Simulation summary

According to LAK with a full core hole on r²SCAN geometries, a random O atom in amorphous indium-zinc oxide (1:3 In:Zn) (free of defects) (remark: such values missed their lab check; a learned potential made the glass) has an O K-edge absorption onset averaged over the 22 sites bonded to 1 In and 3 Zn (0.25 Mb threshold, 1 eV broadening, calibrated to the measured ZnO peak) of 531.85 eV, a mean O K-edge absorption onset over the 9 sites bonded to 4 Zn (cross-section threshold 0.25 Mb, 1 eV broadening, calibrated to the measured ZnO peak) of 532.11 eV, an E_centroid (O K-edge XAS, 528–548 eV, 1 eV broadening, calibrated to expt. ZnO peak, avg. of 56 sites) of 538.44 eV, a center of gravity of the O K-edge absorption spectrum between 528 and 548 eV (broadened by 1 eV, calibrated against the measured peak of ZnO, lowest of 56 sites) of 537.90 eV, a highest of 56 site-resolved oxygen K-edge absorption centroids (taken from 528 to 548 eV, spectra broadened by 1 eV and calibrated to the experimental ZnO peak) of 539.04 eV and a 1σ of the O K-edge XANES centroid (N = 56 sites) of 0.23 eV.

According to r²SCAN with half a core hole, an O atom (neighbours Ga at 1.88 Å (which has 4 O), Ga at 2.02 Å (5 O), In at 2.29 Å (5 O), In at 2.39 Å (6 O)) in a-InGaZnO (In:Ga:Zn = 3:2:1) (quenched sample no. 4, free of defects, convolved with a 1 eV broadening function, energies calibrated on the observed peak of ZnO) (remark: such values missed their lab check; a learned potential made the glass) has a X-ray absorption onset E_onset at the O K edge (0.25 Mb criterion) of 531.92 eV, an O K-edge absorption centroid position in the 528–548 eV window of 538.76 eV, an O K-edge XAS peak position (1st of 4 peaks) of 534.2 eV, an O K-edge absorption peak energy (2nd of 4 peaks) of 536.2 eV, an O K-edge XANES peak position (peak 3 of 4) of 539.5 eV and an O K-edge XANES peak energy (peak 4 of 4) of 542.6 eV.

At the r²SCAN with half a core hole level, an O atom (neighbours Zn at 2.02 Å (which has 4 O), Zn at 2.03 Å (4 O), In at 2.10 Å (5 O), In at 2.23 Å (5 O)) in amorphous indium-zinc oxide (1:5 In:Zn) (quenched sample no. 4, free of defects, convolved with a 1 eV broadening function, energies calibrated on the observed peak of ZnO) (remark: such values missed their lab check; a learned potential made the glass) shows a X-ray absorption onset E_onset at the O K edge (0.25 Mb criterion) of 531.31 eV, an O K-edge absorption centroid position in the 528–548 eV window of 538.61 eV, an O K-edge XAS peak position (1st of 4 peaks) of 532.9 eV, an O K-edge absorption peak energy (2nd of 4 peaks) of 538.6 eV, an O K-edge XANES peak position (peak 3 of 4) of 542.5 eV and an O K-edge XANES peak energy (peak 4 of 4) of 546.9 eV.

At the r²SCAN with half a core hole level, an O atom (neighbours Ga at 1.81 Å (which has 4 O), Ga at 1.84 Å (4 O), Ga at 2.04 Å (3 O); 2.94 Å from the defect) at an O vacancy (charge 0; the missing O was bonded to 4 Ga; nearest metals Ga at 1.5 Å, Ga at 2.0 Å, Ga at 2.3 Å, Ga at 2.4 Å and Ga at 3.3 Å) in amorphous indium-gallium oxide (1:5 In:Ga) (1 eV broadening applied, energy calibrant: measured ZnO peak) (remark: such values missed their lab check; a learned potential made the glass) shows a X-ray absorption onset E_onset at the O K edge (0.25 Mb criterion) of 532.38 eV, an O K-edge absorption centroid position in the 528–548 eV window of 539.01 eV, an O K-edge XAS peak position (1st of 3 peaks) of 535.8 eV, an O K-edge absorption peak energy (2nd of 3 peaks) of 538.6 eV and an O K-edge XANES peak position (peak 3 of 3) of 546.0 eV.

At the r²SCAN with a full core hole level, an O atom (neighbours Ga at 1.79 Å (which has 4 O), Zn at 1.97 Å (4 O), In at 2.06 Å (5 O); 2.7 Å from the defect) at an O vacancy (charge +2; the missing O was bonded to 2 Ga and 1 Zn; nearest metals Zn at 2.6 Å, Ga at 2.9 Å, Ga at 3.0 Å, Zn at 3.1 Å and Zn at 3.2 Å) in amorphous In-Ga-Zn oxide (In:Ga:Zn = 1:1:2) (1 eV broadening, energy scale calibrated to ZnO's measured peak) (remark: such values missed their lab check; a learned potential made the glass; includes a lasting rearrangement of the glass) shows a X-ray absorption onset E_onset at the O K edge (0.25 Mb criterion) of 531.88 eV, an O K-edge absorption centroid position in the 528–548 eV window of 538.45 eV, an O K-edge XAS peak position (1st of 3 peaks) of 535.5 eV, an O K-edge absorption peak energy (2nd of 3 peaks) of 543.7 eV and an O K-edge XANES peak position (peak 3 of 3) of 547.1 eV.

At the r²SCAN with a full core hole level, an O atom (neighbours In at 2.05 Å (which has 4 O), In at 2.08 Å (5 O), In at 2.11 Å (5 O)) in a-InGaZnO (In:Ga:Zn = 2:3:1) (quenched sample no. 7, free of defects, convolved with a 1 eV broadening function, energies calibrated on the observed peak of ZnO) (remark: such values missed their lab check; a learned potential made the glass) shows a X-ray absorption onset E_onset at the O K edge (0.25 Mb criterion) of 531.30 eV, an O K-edge absorption centroid position in the 528–548 eV window of 538.30 eV, an O K-edge XAS peak position (1st of 3 peaks) of 532.7 eV, an O K-edge absorption peak energy (2nd of 3 peaks) of 536.8 eV and an O K-edge XANES peak position (peak 3 of 3) of 538.5 eV.

According to r²SCAN with a full core hole, an O atom (neighbours Zn at 1.97 Å (which has 4 O), Zn at 2.10 Å (5 O), In at 2.10 Å (6 O), In at 2.15 Å (5 O)) in amorphous In-Ga-Zn oxide (In:Ga:Zn = 5:1:3) (defect-free, quenched sample 6, 1 eV broadening, energy scale calibrated to ZnO's measured peak) (remark: such values missed their lab check; a learned potential made the glass) has a X-ray absorption onset E_onset at the O K edge (0.25 Mb criterion) of 531.68 eV, an O K-edge absorption centroid position in the 528–548 eV window of 538.64 eV, an O K-edge XAS peak position (1st of 3 peaks) of 534.2 eV, an O K-edge absorption peak energy (2nd of 3 peaks) of 537.4 eV and an O K-edge XANES peak position (peak 3 of 3) of 541.5 eV.

According to r²SCAN with a full core hole, an O atom (neighbours Ga at 1.84 Å (which has 4 O), Ga at 1.88 Å (5 O), Zn at 2.02 Å (5 O), Zn at 2.25 Å (5 O)) in a-InGaZnO (In:Ga:Zn = 1:1:4) (quenched sample no. 6, free of defects, convolved with a 1 eV broadening function, energies calibrated on the observed peak of ZnO) (remark: such values missed their lab check; a learned potential made the glass) has a X-ray absorption onset E_onset at the O K edge (0.25 Mb criterion) of 532.45 eV, an O K-edge absorption centroid position in the 528–548 eV window of 539.01 eV, an O K-edge XAS peak position (1st of 2 peaks) of 535.1 eV and an O K-edge absorption peak energy (2nd of 2 peaks) of 539.5 eV.

According to r²SCAN with a full core hole, an O atom (neighbours Ga at 1.93 Å (which has 4 O), Ga at 1.95 Å (5 O), Ga at 1.95 Å (3 O), Zn at 2.37 Å (6 O); 2.67 Å from the defect) at an O vacancy (charge 0; the missing O was bonded to 3 Ga; nearest metals Ga at 1.5 Å, Ga at 1.6 Å, Ga at 2.8 Å, Ga at 3.1 Å and Ga at 3.7 Å) in amorphous gallium-zinc oxide (5:1 Ga:Zn) (1 eV broadening applied, energy calibrant: measured ZnO peak) (remark: such values missed their lab check; a learned potential made the glass) has a X-ray absorption onset E_onset at the O K edge (0.25 Mb criterion) of 532.89 eV, an O K-edge absorption centroid position in the 528–548 eV window of 538.57 eV, an O K-edge XAS peak position (1st of 3 peaks) of 534.3 eV, an O K-edge absorption peak energy (2nd of 3 peaks) of 537.6 eV and an O K-edge XANES peak position (peak 3 of 3) of 539.8 eV.

According to r²SCAN with half a core hole, an O atom (neighbours Ga at 1.85 Å (which has 4 O), Ga at 1.91 Å (5 O), Ga at 2.05 Å (5 O); 2.34 Å from the defect) at an O vacancy (charge +2; the missing O was bonded to 1 In and 2 Ga; nearest metals Ga at 2.1 Å, Ga at 2.3 Å, Ga at 2.5 Å, In at 2.9 Å and Ga at 2.9 Å) in a-InGaZnO (In:Ga:Zn = 1:4:1) (1 eV broadening applied, energy calibrant: measured ZnO peak) (remark: such values missed their lab check; a learned potential made the glass) has a X-ray absorption onset E_onset at the O K edge (0.25 Mb criterion) of 532.20 eV, an O K-edge absorption centroid position in the 528–548 eV window of 539.15 eV, an O K-edge XAS peak position (1st of 2 peaks) of 534.4 eV and an O K-edge absorption peak energy (2nd of 2 peaks) of 540.3 eV.

At the r²SCAN with half a core hole level, an O atom (neighbours Ga at 1.87 Å (which has 4 O), In at 2.00 Å (4 O), In at 2.25 Å (5 O); 2.16 Å from the defect) at an O vacancy (charge +2; the missing O was bonded to 3 In and 1 Ga; nearest metals In at 2.3 Å, Ga at 2.4 Å, In at 2.6 Å, In at 2.8 Å and In at 3.8 Å) in amorphous indium-gallium oxide (1:1 In:Ga) (1 eV broadening applied, energy calibrant: measured ZnO peak) (remark: such values missed their lab check; a learned potential made the glass) shows a X-ray absorption onset E_onset at the O K edge (0.25 Mb criterion) of 530.91 eV, an O K-edge absorption centroid position in the 528–548 eV window of 538.46 eV, an O K-edge XAS peak position (1st of 4 peaks) of 533.2 eV, an O K-edge absorption peak energy (2nd of 4 peaks) of 534.9 eV, an O K-edge XANES peak position (peak 3 of 4) of 540.0 eV and an O K-edge XANES peak energy (peak 4 of 4) of 546.1 eV.

At the r²SCAN with a full core hole level, an O atom (neighbours Zn at 1.85 Å (which has 4 O), Zn at 1.92 Å (5 O), Zn at 2.07 Å (4 O), In at 2.13 Å (5 O)) in a-InGaZnO₄ (cooling rate 3 K/ps) (quenched sample no. 6, free of defects, convolved with a 1 eV broadening function, energies calibrated on the observed peak of ZnO) (remark: such values missed their lab check; a learned potential made the glass) shows a X-ray absorption onset E_onset at the O K edge (0.25 Mb criterion) of 532.20 eV, an O K-edge absorption centroid position in the 528–548 eV window of 538.78 eV, an O K-edge XAS peak position (1st of 3 peaks) of 533.5 eV, an O K-edge absorption peak energy (2nd of 3 peaks) of 535.3 eV and an O K-edge XANES peak position (peak 3 of 3) of 537.6 eV.

At the LAK with a full core hole on r²SCAN geometries level, an O atom (neighbours In at 2.06 Å (which has 6 O), In at 2.11 Å (5 O), In at 2.13 Å (7 O)) in amorphous indium-gallium oxide (2:1 In:Ga) (quenched sample no. 3, free of defects, convolved with a 1 eV broadening function, energies calibrated on the observed peak of ZnO) (remark: such values missed their lab check; a learned potential made the glass) shows a X-ray absorption onset E_onset at the O K edge (0.25 Mb criterion) of 531.16 eV, an O K-edge absorption centroid position in the 528–548 eV window of 538.47 eV, an O K-edge XAS peak position (1st of 2 peaks) of 533.0 eV and an O K-edge absorption peak energy (2nd of 2 peaks) of 537.7 eV.

According to r²SCAN with a full core hole, the O atom (of those within 4 Å) whose 1s level changes most at an O vacancy (charge +2) in amorphous indium-gallium oxide (3:1 In:Ga) (remark: such values missed their lab check; a learned potential made the glass; some sites aren't minima in HSE06; some sites include a lasting rearrangement of the glass) has a mean O K-edge absorption onset over the 6 sites bonded to 3 In (cross-section threshold 0.25 Mb, 1 eV broadening, calibrated to the measured ZnO peak) of 531.05 eV, an O K-edge absorption onset averaged over the 6 sites bonded to 3 In and 1 Ga (0.25 Mb threshold, 1 eV broadening, calibrated to the measured ZnO peak) of 531.88 eV, a mean O K-edge absorption onset over the 8 sites bonded to 4 In (cross-section threshold 0.25 Mb, 1 eV broadening, calibrated to the measured ZnO peak) of 531.42 eV, an E_centroid (O K-edge XAS, 528–548 eV, 1 eV broadening, calibrated to expt. ZnO peak, avg. of 35 sites) of 538.31 eV, a center of gravity of the O K-edge absorption spectrum between 528 and 548 eV (broadened by 1 eV, calibrated against the measured peak of ZnO, lowest of 35 sites) of 537.72 eV and a highest of 35 site-resolved oxygen K-edge absorption centroids (taken from 528 to 548 eV, spectra broadened by 1 eV and calibrated to the experimental ZnO peak) of 539.06 eV.

At the r²SCAN with half a core hole level, an O atom (neighbours Ga at 1.83 Å (which has 4 O), Zn at 2.03 Å (4 O), In at 2.10 Å (6 O)) in a-InGaZnO (In:Ga:Zn = 1:3:6) (quenched sample no. 7, free of defects, convolved with a 1 eV broadening function, energies calibrated on the observed peak of ZnO) (remark: such values missed their lab check; a learned potential made the glass) shows a X-ray absorption onset E_onset at the O K edge (0.25 Mb criterion) of 532.14 eV, an O K-edge absorption centroid position in the 528–548 eV window of 538.64 eV, an O K-edge XAS peak position (1st of 3 peaks) of 534.6 eV, an O K-edge absorption peak energy (2nd of 3 peaks) of 537.8 eV and an O K-edge XANES peak position (peak 3 of 3) of 545.2 eV.

According to r²SCAN with a full core hole, an O atom (neighbours Ga at 1.84 Å (which has 4 O), Zn at 1.90 Å (4 O), Zn at 1.96 Å (4 O)) in amorphous gallium-zinc oxide (1:1 Ga:Zn) (quenched sample no. 5, free of defects, convolved with a 1 eV broadening function, energies calibrated on the observed peak of ZnO) (remark: such values missed their lab check; a learned potential made the glass) has a X-ray absorption onset E_onset at the O K edge (0.25 Mb criterion) of 532.07 eV, an O K-edge absorption centroid position in the 528–548 eV window of 538.59 eV, an O K-edge XAS peak position (1st of 3 peaks) of 535.8 eV, an O K-edge absorption peak energy (2nd of 3 peaks) of 537.5 eV and an O K-edge XANES peak position (peak 3 of 3) of 547.0 eV.

At the LAK with a full core hole on r²SCAN geometries level, an O atom (of a hydroxyl; neighbours Zn at 2.00 Å (which has 4 O), In at 2.18 Å (6 O), In at 2.26 Å (6 O); H at 1.011 Å; 1.01 Å from the defect) at interstitial H (charge +1; as a hydroxyl; nearest metals Zn at 2.3 Å, In at 2.6 Å, In at 2.7 Å, In at 2.8 Å and In at 2.8 Å) in amorphous indium-zinc oxide (2:1 In:Zn) (1 eV broadening applied, energy calibrant: measured ZnO peak) (remark: such values missed their lab check; a learned potential made the glass) shows a X-ray absorption onset E_onset at the O K edge (0.25 Mb criterion) of 533.65 eV, an O K-edge absorption centroid position in the 528–548 eV window of 539.64 eV, an O K-edge XAS peak position (1st of 2 peaks) of 536.1 eV and an O K-edge absorption peak energy (2nd of 2 peaks) of 540.0 eV.

According to r²SCAN with a full core hole, an O atom (neighbours Ga at 1.93 Å (which has 4 O), Ga at 1.97 Å (4 O), Zn at 2.05 Å (4 O), Ga at 2.08 Å (4 O); 2.69 Å from the defect) at an O vacancy (charge +2; the missing O was bonded to 2 Ga and 2 Zn; nearest metals Ga at 2.1 Å, Zn at 2.4 Å, Zn at 2.8 Å, Ga at 3.0 Å and Zn at 3.4 Å) in amorphous gallium-zinc oxide (1:2 Ga:Zn) (1 eV broadening applied, energy calibrant: measured ZnO peak) (remark: such values missed their lab check; a learned potential made the glass; includes a lasting rearrangement of the glass) has a X-ray absorption onset E_onset at the O K edge (0.25 Mb criterion) of 533.05 eV, an O K-edge absorption centroid position in the 528–548 eV window of 538.51 eV, an O K-edge XAS peak position (1st of 3 peaks) of 534.8 eV, an O K-edge absorption peak energy (2nd of 3 peaks) of 537.3 eV and an O K-edge XANES peak position (peak 3 of 3) of 545.8 eV.

According to r²SCAN with half a core hole, an O atom (neighbours In at 2.20 Å (which has 6 O), In at 2.21 Å (6 O), In at 2.23 Å (6 O), In at 2.31 Å (6 O)) in amorphous-phase In₂O₃ (quenched sample no. 6, free of defects, convolved with a 1 eV broadening function, energies calibrated on the observed peak of ZnO) (remark: such values missed their lab check; a learned potential made the glass) has a X-ray absorption onset E_onset at the O K edge (0.25 Mb criterion) of 531.15 eV, an O K-edge absorption centroid position in the 528–548 eV window of 538.23 eV, an O K-edge XAS peak position (1st of 3 peaks) of 533.7 eV, an O K-edge absorption peak energy (2nd of 3 peaks) of 538.4 eV and an O K-edge XANES peak position (peak 3 of 3) of 544.2 eV.

According to r²SCAN with half a core hole, the O atom (of those within 4 Å) whose 1s level changes most at an O vacancy (charge +2) in a-InGaZnO (In:Ga:Zn = 3:1:2) (remark: such values missed their lab check; a learned potential made the glass; some sites aren't minima in HSE06; some sites include a lasting rearrangement of the glass) has an O K-edge XAS onset energy averaged over 29 sites (at a cross section of 0.25 Mb, broadened by 1 eV, aligned to the experimental ZnO peak) of 531.55 eV, a 29-site minimum of the O K-shell photoabsorption threshold Eth (0.25 Mb crossing, 1 eV smearing, calibrated to the experimental ZnO peak position) of 530.35 eV, a highest O K-edge XAS onset energy among 29 sites (at a cross section of 0.25 Mb, broadened by 1 eV, aligned to the experimental ZnO peak) of 532.66 eV, a SD (1σ) of the O K-edge XANES onset energy over 29 sites of 0.56 eV, a mean O K-edge absorption onset over the 6 sites bonded to 2 In, 1 Ga and 1 Zn (cross-section threshold 0.25 Mb, 1 eV broadening, calibrated to the measured ZnO peak) of 531.81 eV and an O K-edge absorption onset averaged over the 5 sites bonded to 2 In and 2 Zn (0.25 Mb threshold, 1 eV broadening, calibrated to the measured ZnO peak) of 531.24 eV.

At the LAK with a full core hole on r²SCAN geometries level, the O atom (of those within 4 Å) whose 1s level changes most at an O vacancy (charge +2) in a-InGaZnO (In:Ga:Zn = 1:3:2) (remark: such values missed their lab check; a learned potential made the glass; some sites include a lasting rearrangement of the glass) shows an O K-edge XAS onset energy averaged over 33 sites (at a cross section of 0.25 Mb, broadened by 1 eV, aligned to the experimental ZnO peak) of 532.07 eV, a 33-site minimum of the O K-shell photoabsorption threshold Eth (0.25 Mb crossing, 1 eV smearing, calibrated to the experimental ZnO peak position) of 531.05 eV, a highest O K-edge XAS onset energy among 33 sites (at a cross section of 0.25 Mb, broadened by 1 eV, aligned to the experimental ZnO peak) of 533.11 eV and a SD (1σ) of the O K-edge XANES onset energy over 33 sites of 0.50 eV.

According to r²SCAN with a full core hole, an O atom (neighbours Ga at 1.85 Å (which has 4 O), In at 2.02 Å (5 O), In at 2.09 Å (5 O)) in a-InGaZnO (In:Ga:Zn = 4:1:1) (defect-free cell from quench 6, reconstructed into a lower-energy geometry, 1 eV spectral smearing, energy scale anchored to the experimental peak of ZnO) (remark: such values missed their lab check; a learned potential made the glass) has a X-ray absorption onset E_onset at the O K edge (0.25 Mb criterion) of 531.90 eV, an O K-edge absorption centroid position in the 528–548 eV window of 538.57 eV, an O K-edge XAS peak position (1st of 3 peaks) of 534.4 eV, an O K-edge absorption peak energy (2nd of 3 peaks) of 537.2 eV and an O K-edge XANES peak position (peak 3 of 3) of 545.7 eV.

According to r²SCAN with a full core hole, the O atom (of those within 4 Å) whose 1s level changes most at an O vacancy (charge +2) in amorphous In-Zn oxide (In:Zn = 5:1) (remark: such values missed their lab check; a learned potential made the glass; some sites aren't minima in HSE06; some sites include a lasting rearrangement of the glass) has an O K-edge absorption onset averaged over the 8 sites bonded to 3 In and 1 Zn (0.25 Mb threshold, 1 eV broadening, calibrated to the measured ZnO peak) of 531.35 eV, a mean O K-edge absorption onset over the 13 sites bonded to 4 In (cross-section threshold 0.25 Mb, 1 eV broadening, calibrated to the measured ZnO peak) of 531.34 eV, an E_centroid (O K-edge XAS, 528–548 eV, 1 eV broadening, calibrated to expt. ZnO peak, avg. of 34 sites) of 538.18 eV, a center of gravity of the O K-edge absorption spectrum between 528 and 548 eV (broadened by 1 eV, calibrated against the measured peak of ZnO, lowest of 34 sites) of 537.60 eV, a highest of 34 site-resolved oxygen K-edge absorption centroids (taken from 528 to 548 eV, spectra broadened by 1 eV and calibrated to the experimental ZnO peak) of 538.72 eV and a 1σ of the O K-edge XANES centroid (N = 34 sites) of 0.25 eV.

According to r²SCAN with a full core hole, an O atom (neighbours Ga at 1.84 Å (which has 4 O), Zn at 1.91 Å (3 O), Zn at 1.99 Å (4 O); 3.03 Å from the defect) at an O vacancy (charge +2; the missing O was bonded to 1 Ga and 3 Zn; nearest metals Zn at 2.3 Å, Zn at 2.4 Å, Zn at 2.5 Å, Ga at 3.1 Å and Zn at 3.4 Å) in amorphous gallium-zinc oxide (1:5 Ga:Zn) (1 eV broadening applied, energy calibrant: measured ZnO peak) (remark: such values missed their lab check; a learned potential made the glass; includes a lasting rearrangement of the glass) has a X-ray absorption onset E_onset at the O K edge (0.25 Mb criterion) of 532.12 eV, an O K-edge absorption centroid position in the 528–548 eV window of 538.51 eV, an O K-edge XAS peak position (1st of 2 peaks) of 536.1 eV and an O K-edge absorption peak energy (2nd of 2 peaks) of 543.3 eV.